Computed values

r²SCAN+rVV10 gives a top Ga atom (originally bonded to 5 F) carrying 1 SCH3 (the surface has 1 F fewer) on GaF3(01-12) slab at its fivefold-coordinated site (cell area 2.01 nm²) a Ga Bader charge of 2.08 e, a total Bader charge of the ligands of -0.26 e, an outward relaxation of the Ga atom of 0.19 Å, a shortest gallium–surface bond length of 1.89 Å and a number of surface bonds retained by the Ga atom of 5. r²SCAN+rVV10 gives a top Ga atom (originally bonded to 3 O) carrying 3 Cl and 1 THF (the surface has 3 H on its O atoms) on Ga2O3(010) (β phase, bare surface) (cell area 1.37 nm²) (remark: a state may be metastable; the surface is metastable, as it has a lower form) a Ga Bader charge of 1.90 e, a total Bader charge of the ligands of -1.79 e, an outward relaxation of the Ga atom of 1.89 Å, a shortest gallium–surface bond length of 1.82 Å and a number of surface bonds retained by the Ga atom of 2. r²SCAN+rVV10 predicts that Ga on Bi's site in BiSbTe3 (P2/m) (an ordered alloy) has a Bader charge of the Ga atom in charge state 0 of 0.67 e, a Bader charge of the Ga atom in charge state -1 of 0.53 e and a Bader charge of the Ga atom in charge state -2 of 0.39 e.